* In2AlP3 in Cc, (010) surface, 7.0 Å film: r2SCAN meta-GGA surface energy σ 0.71 J/m2
* O2 Sn1, (100)-oriented slab, approximately 12 Å thick: DFT (PBEsol) a-axis lattice constant 3.206 Å, lattice constant b 4.762 Å, mean NN distance 2.045 Å, vertical height h between the lowest and highest atoms 11.73 Å
* (11-20)-oriented Al1 In1 O3 surface in R3c, 10.3 Å thick: HSE06@PBE ionization energy 7.85 eV
* EuO in Fm-3m, (110) surface, 7.0 Å film: DFT (PBEsol) mean NN distance 2.310 Å, film thickness measured between the outermost atomic centers 5.329 Å, minimum distance between any two atoms 2.263 Å